When a Zn interstitial (Zn_i) in zinc-blende boron nitride is calculated with r²SCAN with HSE06 band edges (remark: a lower state may be missing; the guest may have taken a host atom's site; not converged with the cell's size; the host's gap may be too narrow), the (2+/0) transition level above the valence band is 2.71 eV, the (2+/0) transition level below the conduction band is 3.08 eV, the (0/2−) transition level above the valence band is 5.16 eV and the (0/2−) transition level below the conduction band is 0.63 eV.
When Al on Ti's site next to Mg on Ti's site in tetragonal SrTiO3 (I4/mcm) (charge -1) is calculated with r²SCAN, the Bader charge of one O atom 2.8 Å from the defect center (higher value of the 2 types at that distance) is -1.36 e, the atoms-in-molecules (AIM) charge of one strontium atom 3.0 Å from the defect's center is 1.62 e, the atoms-in-molecules (AIM) charge of one oxygen atom 3.0 Å from the defect's center is -1.33 e, the atoms-in-molecules (AIM) charge of one oxygen atom 3.9 Å from the defect's center is -1.47 e, the atoms-in-molecules (AIM) charge of one oxygen atom 4.1 Å from the defect's center is -1.35 e and the atoms-in-molecules (AIM) charge of one titanium atom 4.4 Å from the defect's center is 2.28 e.